First-principles data

Calculations on a chlorine dopant on a selenium site (Cl_{Se}) (6-fold site) in orthorhombic BaCu4Se3 in Cmcm, no. 63 (sublattice concentration 1/12) with r²SCAN yield a substitution energy of 0.29 eV. With r²SCAN, we obtain for a niobium dopant on a hafnium site (Nb_{Hf}) (site 1 of 3) in monoclinic ScHf5C6 in C2/m, no. 12 (sublattice concentration 1/20) a substitution energy of 0.14 eV. With GGA-PBEsol, we obtain for a manganese dopant on a cobalt site (Mn_{Co}) in tetragonal CoAl5 in I4/mcm, no. 140 (sublattice concentration 1/4) a substitution energy of 1.07 eV. Calculations on Nb substituting for W (site 2 of 2) in HfW3C4 in P-1 (1 in 12) with GGA-PBEsol yield a substitution energy of -1.82 eV. Calculations on an antimony dopant on a tellurium site (Sb_{Te}) in orthorhombic ordered W0.25Mo0.75Se1.5Te0.5 in Pmm2, no. 25 (sublattice concentration 1/4) with LDA (remark: doubtful: it includes the strain energy of another functional's geometry) yield a substitution energy of 1.26 eV. With r2SCAN+SOC, we obtain for a zirconium dopant on a niobium site (Zr_{Nb}) in cubic Nb3In in Pm-3n, no. 223 (sublattice concentration 1/24) (remark: doubtful: it includes the strain energy of another functional's geometry) a substitution energy of -0.23 eV. Calculations on Cu substituting for Fe in ScFe4Ga in F-43m (1 in 16) with SevenNet-0 (machine-learned potential) yield a substitution energy of 0.33 eV. With GGA-PBEsol, we obtain for Pb substituting for Sn in ZnGa2SnN4 in Pmm2 (1 in 4) a substitution energy of 1.92 eV. Calculations on a lead dopant on a tin site (Pb_{Sn}) in trigonal NiCuSn2 in P-3m1, no. 164 (sublattice concentration 1/18) with BLYP (remark: doubtful: it includes the strain energy of another functional's geometry) yield a substitution energy of 0.33 eV. With PET-OMat-S (machine-learned potential), we obtain for an indium dopant on an iridium site (In_{Ir}) in D019 MoIr3 (sublattice concentration 1/18) a substitution energy of 1.90 eV. Calculations on Ga substituting for Mg in CaMgTi2O6 in R3 (1 in 4) with LDA (remark: doubtful: it includes the strain energy of another functional's geometry) yield a substitution energy of 3.21 eV. Calculations on a copper dopant on a tantalum site (Cu_{Ta}) in B-Ta2O5 in C2/c, no. 15 (sublattice concentration 1/12) with GGA-PBEsol yield a substitution energy of 12.37 eV. Calculations on a hafnium dopant on a tantalum site (Hf_{Ta}) (site 1 of 3) in trigonal ordered Ta0.75Nb1.25C in P3m1, no. 156 (sublattice concentration 1/12) with GGA-PBEsol yield a substitution energy of 0.02 eV. With AM05, we obtain for a cobalt dopant on a palladium site (Co_{Pd}) in trigonal BaLaPd2Ga2 in P-3m1, no. 164 (sublattice concentration 1/8) (remark: doubtful: it includes the strain energy of another functional's geometry) a substitution energy of 1.33 eV. Calculations on an antimony dopant on a zinc site (Sb_{Zn}) in tetragonal BaZnSe2 in P4_2/m, no. 84 (sublattice concentration 1/8) with HSE yield a substitution energy of 2.17 eV. With r²SCAN, we obtain for an iridium dopant on a tin site (Ir_{Sn}) in hexagonal Cu3Sn in P6_3/mmc, no. 194 (sublattice concentration 1/6) (remark: doubtful) a substitution energy of 0.65 eV. With SevenNet-l3i5 (machine-learned potential), we obtain for a phosphorus dopant on a carbon site (P_{C}) (next to 4 Si) in trigonal WSi2C3 in P3m1, no. 156 (sublattice concentration 1/12) a substitution energy of 0.54 eV. Calculations on As substituting for P in MgHgSn2P4 in I-4 (1 in 16) with r²SCAN yield a substitution energy of -0.01 eV. With r²SCAN, we obtain for a carbon dopant on a nitrogen site (C_{N}) (6-fold site) in monoclinic SrN in C2/m, no. 12 (sublattice concentration 1/16) a substitution energy of 3.66 eV. Calculations on a zirconium dopant on a scandium site (Zr_{Sc}) (site 3 of 3) in monoclinic Sc3In2GaN6 in Pm, no. 6 (sublattice concentration 1/12) with r2SCAN+rVV10 (remark: doubtful) yield a substitution energy of 0.79 eV. Calculations on Ti substituting for Ge (site 2 of 3) in CaGe2O5 in P-1 (1 in 12) with r2SCAN+rVV10 yield a substitution energy of -4.60 eV. With MACE-MPA-0 (machine-learned potential), we obtain for Ti substituting for Ga in LiZn2GaSe4 in I-42m (1 in 4) a substitution energy of -0.40 eV. With HSE, we obtain for an aluminum dopant on a cobalt site (Al_{Co}) (next to 4 B, 2 Co and 9 Fe) in orthorhombic Fe3Co4NiB4 in Amm2, no. 38 (sublattice concentration 1/12) (remark: doubtful: the cell isn't fully relaxed) a substitution energy of 0.39 eV. With LDA, we obtain for a cobalt dopant on a silver site (Co_{Ag}) (site 2 of 2) in orthorhombic Ag3PS4 in Pmn2_1, no. 31 (sublattice concentration 1/12) (remark: doubtful: it includes the strain energy of another functional's geometry) a substitution energy of 0.71 eV. With r2SCAN-L, we obtain for a hafnium dopant on a zirconium site (Hf_{Zr}) in tetragonal ZrPd6In in P4/mmm, no. 123 (sublattice concentration 1/4) (remark: doubtful: it includes the strain energy of another functional's geometry) a substitution energy of -0.17 eV. With LDA, we obtain for an aluminum dopant on a platinum site (Al_{Pt}) in monoclinic SnPtS3Se in C2/m, no. 12 (sublattice concentration 1/8) (remark: doubtful: it includes the strain energy of another functional's geometry) a substitution energy of -0.80 eV. With r²SCAN, we obtain for a phosphorus dopant on an aluminum site (P_{Al}) in 3R-AgAlO2 (sublattice concentration 1/7) a substitution energy of 5.37 eV. Calculations on Pb substituting for Sn in TiNbZnSn in Pmmm (1 in 8) with GGA-PBEsol yield a substitution energy of 0.97 eV. Calculations on a mercury dopant on a gold site (Hg_{Au}) (site 2 of 5) in tetragonal Au12Ag3Al in P4/mmm, no. 123 (sublattice concentration 1/24) with r2SCAN+D3(BJ) yield a substitution energy of 0.68 eV. With r²SCAN, we obtain for Cd substituting for Al in B2 PdAl in Pm-3m (1 in 16) a substitution energy of 0.93 eV. Calculations on a gold dopant on a ruthenium site (Au_{Ru}) in monoclinic LaRuSi2 in P2_1/m, no. 11 (sublattice concentration 1/8) with MACE-MPA-0 (machine-learned potential) yield a substitution energy of 1.10 eV. With GGA-PBEsol, we obtain for Fe substituting for Ni (site 1 of 3) in CoNi7 in P-6m2 (1 in 21) a substitution energy of -0.39 eV.